r2SCAN run on a-InGaZnO4 (cooling rate 3 K/ps), O atom (bonded to 2 In, 1 Ga and 1 Zn; 3.87 Å from the defect) at an O vacancy holding one H (charge -1; as H on metal; the missing O was bonded to 1 In, 1 Ga and 2 Zn; nearest metals Zn at 1.6 Å, Zn at 1.9 Å, Ga at 2.2 Å, In at 2.6 Å and Ga at 3.0 Å) (remark: not checked against measurements; a learned potential made the glass; metals trap two of the electrons, and in HSE06 such forms are almost never as stable as charge +1; without the cell's charged background, about 0.2 eV higher per unit of positive charge; with the core hole its sign may differ) finished: initial-state O 1s binding-energy shift (relative to its element's mean in the defect-free film) = 0.31 eV, initial-state O 1s binding-energy shift (relative to the same atom without the defect) = -0.04 eV